Calculated properties

In3Sc7 (space group Cmmm, #65)
functional: r²SCAN
calculated band gap: 0.00 eV

NbInO4 (space group P2/c, #13)
functional: HSE06
calculated least direct gap: 4.94 eV
calculated band gap with spin-orbit coupling: 4.81 eV

Pt7Ba3B2 (space group R-3m, #166)
functional: PBEsol
phonon-limited resistivity at 300 K along the best direction: 14.34 μΩ cm
ratio of the highest to the lowest resistivity by direction: 2.61
phonon-limited resistivity at 77 K by Ziman's formula: 4.43 μΩ cm
rise of the phonon-limited resistivity with temperature at 300 K: 0.374 % per K
Drude lifetime of the electrons at 300 K: 22.1 fs
plasma energy in PBEsol: 3.01 eV

Rb3NbO8 (space group I-42m, #121)
functional: r²SCAN
volume: 16.7 Å³/atom

Nb3CoSe6 (space group P6322, #182)
functional: r²SCAN
density: 6.74 g/cm³
energy above competing phases: 2 meV/atom
cohesive energy: 4.85 eV/atom
states at Fermi level: 0.39 per eV per atom

(107) Sc2SrO2 surface (space group I4/mmm, #139)
functional: PBEsol
surface energy: 0.75 J/m2

Ni12Sc2P7 (space group P-6, #174)
functional: PBEsol
formation energy: -0.85 eV/atom

ScSbS3 (space group Pnma), temperature: 300
functional: Boltzmann equation in r2SCAN+rVV10
mean lattice thermal conductivity at 300 K by the Boltzmann equation in r2SCAN: 2.65 W/(m K)
lattice thermal conductivity in its worst direction at 300 K by the Boltzmann equation in r2SCAN: 1.12 W/(m K)
ratio of the best direction's lattice thermal conductivity to the worst's at 300 K by the Boltzmann equation in r2SCAN: 4.75
mean width of the phonons, as a share of their frequency, at 300 K by the Boltzmann equation in r2SCAN: 2.39 %
share of the lattice thermal conductivity that is tunnelling between modes at 300 K by the Boltzmann equation in r2SCAN: 7.87 %